Simulation summary

* Sn2CGe (P3m1), -1% uniaxial strain along [0001]: PBE average transverse strain 0.232 %